According to DFT (LDA), Bi1 O6 Sb3 (space group Pc) has an orientationally averaged effective hole mass (harmonic average) of 0.975 m_e.
At the AM05 level, Zn4SnSiO8 (space group I-4) (remark: doubtful) shows an orientationally averaged effective hole mass (harmonic average) of 3.077 m_e.
At the DFT (r2SCAN) level, Al2PAs (space group Pmn21) (remark: doubtful) shows an orientationally averaged effective hole mass (harmonic average) of 0.458 m_e.
According to DFT (r2SCAN), Cd4HgSSe4 (space group R3m) has an orientationally averaged effective hole mass (harmonic average) of 0.184 m_e.
According to DFT (r2SCAN), Mg5 Se2 Te4 Zn1 (space group P3m1) has an orientationally averaged effective hole mass (harmonic average) of 0.438 m_e.
According to DFT (LDA), Sb2Te2O7 (space group C2/m) has an orientationally averaged effective hole mass (harmonic average) of 1.036 m_e.
At the r2SCAN+D3(BJ) level, Cu1 Te2 Y1 (space group R3m) shows an orientationally averaged effective hole mass (harmonic average) of 0.349 m_e.
According to GAM, SrCa2Se3 (space group P-3m1) has an orientationally averaged effective hole mass (harmonic average) of 0.444 m_e, a Hill-averaged shear modulus GH of 28.10 GPa, a Young's modulus E in the Hill approximation of 68.76 GPa, a C11 of 77.39 GPa and a C12 of 22.54 GPa.
According to vdW-DF3-opt2, Ag1 Ga2 Na1 S4 (space group I-4) (remark: doubtful) has an orientationally averaged effective hole mass (harmonic average) of 1.705 m_e.
According to mTASK, Cd1 Cs2 O4 Zn2 (space group C2/m) (remark: doubtful) has an orientationally averaged effective hole mass (harmonic average) of 2.091 m_e.
At the r2SCAN+D3(BJ)-ATM level, Ca3 La1 O9 Y3 (space group R3) (remark: doubtful) shows an orientationally averaged effective hole mass (harmonic average) of 2.301 m_e.
According to DFT (PBEsol), La3YO8 (space group Cm) has an orientationally averaged effective hole mass (harmonic average) of 1.350 m_e, a Hill-averaged shear modulus GH of 52.23 GPa, a Young's modulus E in the Hill approximation of 135.1 GPa, a maximum zone-centre phonon frequency ω_max of the modelled cell of 858.7 cm-1, a formation energy referenced to the Amm2 phases of LaO2 and YO2 of -0.468 meV/atom and an isotropic Poisson ratio (VRH) of 0.293.
According to DFT (r2SCAN), As1 Br5 Rb2 (space group I4mm) has an orientationally averaged effective hole mass (harmonic average) of 2.607 m_e and a maximum zone-centre phonon frequency ω_max of the modelled cell of 280.0 cm-1.
At the DFT (r2SCAN) level, Na2Ga2OSe3 (space group C2) shows an orientationally averaged effective hole mass (harmonic average) of 1.330 m_e.
According to BLYP, In1 Ir1 Li1 Nb1 (space group F-43m) has an orientationally averaged effective hole mass (harmonic average) of 0.251 m_e, a Hill-averaged shear modulus GH of 58.10 GPa, a Young's modulus E in the Hill approximation of 153.7 GPa, a C11 of 194.6 GPa and a C12 of 119.0 GPa.
According to DFT (PBEsol), Fr4 Na4 Se1 Te3 (space group I4mm) has an orientationally averaged effective hole mass (harmonic average) of 0.838 m_e, a Hill-averaged shear modulus GH of 7.91 GPa, a Young's modulus E in the Hill approximation of 20.49 GPa, a maximum zone-centre phonon frequency ω_max of the modelled cell of 184.1 cm-1, a formation energy referenced to the P4/nmm phases of FrNaTe and FrNaSe of 6.631 meV/atom and an isotropic Poisson ratio (VRH) of 0.295.